Computed values

When hydrogen adatom on PF₃-precovered molybdenum (110) (3.6 × 10¹⁴ PF₃ per cm²) (slab area 1.12 × 10⁻¹⁴ cm² per cell) is calculated with rev-vdW-DF2, the shortest bond from adsorbate H to surface Mo is 1.94 Å.